{"compound": "decomposition of adsorbed (CH3)2NNH2 to adsorbed N(CH3)2 and NH2 over the Mo/N-terminated (001) surface of β-Mo2N", "method": "r²SCAN+rVV10//rev-vdW-DF2", "remark": "not checked against measurements", "reaction energy (each species adsorbed separately) [eV]": -1.93}
{"compound": "Si dangling bond (backed by three O) with added H near the interface of SiO2 on Si(001)", "system": "3.1 Å into the amorphous SiO2 from interface 1", "method": "hybrid DFT (HSE06)", "remark": "one site in one model", "net spin moment (charge state 0) [μB]": 0.00}
{"compound": "wurtzite AlN with Mg on 16.7% of the cation sites and Hf on 16.7% of the cation sites", "system": "(0001) film at 0% biaxial strain, one quasi-random Al32Mg8Hf8N48 cell", "method": "r²SCAN+rVV10", "mean Born effective charge of Al (perpendicular to c) [e]": 2.61, "mean Born effective charge of Al (along c) [e]": 2.74, "mean Born effective charge of Mg (perpendicular to c) [e]": 1.84, "mean Born effective charge of Mg (along c) [e]": 2.02, "mean Born effective charge of Hf (perpendicular to c) [e]": 3.54, "mean Born effective charge of Hf (along c) [e]": 4.00}
{"compound": "the aqueous cleavage of the Si-O bond of Si(OH)2-O in the ring Si(OH)2O(Si(OH)2O)3 (a cluster model of SiO2) by acid hydrolysis with H3O⁺", "system": "3 further explicit waters, etchant at 1 mol/L, an alternative to the lowest path found, associative path", "method": "ωB97M-V/C-PCM//B3LYP-D4", "remark": "this method missed its lab check; probably too high, as the hydronium must stay beside the bond", "Gibbs energy barrier at 25 °C (largest rise from the reactants or any minimum reached first) [kJ/mol]": 86.1}
{"compound": "ring species cyclo[C(CH3)(SiCl3)CHCHCHCH] adsorbed on Si-terminated PtSi(011), axes ordered b < a < c", "method": "detailed balance with unit sticking on r²SCAN+rVV10//rev-vdW-DF2", "remark": "the same calculation in rev-vdW-DF2 missed its lab check on binding energies", "log10 of the desorption rate constant in s⁻¹ (200 °C)": -3.6, "log10 of the desorption rate constant in s⁻¹ (300 °C)": 0.4, "log10 of the desorption rate constant in s⁻¹ (400 °C)": 3.2}
{"compound": "gas-phase dissociation Hdmap⁺ → CH3CH(CH2)OH⁺ (rearranged) + NMe2", "system": "parent molecule: 1-dimethylamino-2-propanol", "method": "ωB97M-V//ωB97X-D3(BJ)", "remark": "not checked against measurements", "dissociation energy at 0 K [eV]": 1.56}
{"compound": "Si(111), with one H on each top Si atom", "system": "etch step (*Si)SiH3 + HCl(g) → *SiH + SiH3Cl(g) (HCl breaking the last Si-Si back bond), 1.15 nm² cell", "method": "transition-state theory on ωB97M-V//r²SCAN+rVV10 with a CCSD(T) cluster correction", "remark": "r2SCAN+rVV10 missed its lab check on barriers", "log10 of the rate of crossing the barrier in s⁻¹ (from the gas at 1 Torr, per free site, 25 °C)": -22.9, "log10 of the rate of crossing the barrier in s⁻¹ (from the gas at 1 Torr, per free site, 250 °C)": -12.1, "log10 of the rate of crossing the barrier in s⁻¹ (from the gas at 1 Torr, per free site, 600 °C)": -6.2, "log10 of the rate constant of crossing the barrier in s⁻¹ (from the adsorbed state, 25 °C)": -16.0}
{"compound": "reaction HCl* → Cl* + H* on Al/Ni-terminated NiAl(110) precovered with 8.5 Cl per nm²", "system": "0.94 nm² cell", "method": "r²SCAN+rVV10//rev-vdW-DF2", "remark": "the same calculation in rev-vdW-DF2 missed its lab check on clean surfaces' barriers; the barrier may be too high, as the path starts above the reactants' lowest state", "activation barrier from the adsorbed reactant [eV]": 1.03, "reverse activation barrier from the separately adsorbed products [eV]": 0.88, "energy of the transition state relative to the gas-phase reactant [eV]": 0.88, "energy of the transition state less that on the clean surface, both relative to the gas [eV]": 0.98}